DFT results

formula, case, functional, remark, log10 of the uptake rate on Cu(111) over that on SiO2 (150 °C), log10 of the uptake rate on Cu(111) over that on SiO2 (250 °C), log10 of the uptake rate on Cu(111) over that on SiO2 (350 °C)
bare Cu(111) versus amorphous SiO2 with 4.1 OH per nm², "initial uptake of tetrakis(dimethylamido)zirconium after the inhibitor acetylacetone (enol) (100 Pa; a full layer wherever it stays), precursor at 10 Pa", transition-state theory on optB88-vdW//r2SCAN+rVV10 (no better than guessing on published processes), "r2SCAN+rVV10 missed its lab check on sticking probabilities; first steps on ideal surfaces, not a film's selectivity; one patch of a glass that a learned potential made; the slab has a lower form; this approach missed its lab check on selectivity; uptake on Cu(111) may be too high; uptake on SiO2 may be too high", 0.0, -0.1, -0.9